Calculated properties

Task: estimate the r²SCAN result for Ca2Zr7O16 (P1).
Answer: shear modulus 80 GPa and Young's modulus 211 GPa

Q: What does r²SCAN give for Fe8Co3Pt (I4/mmm)?
A: The shear modulus is 105 GPa and the Young's modulus is 268 GPa.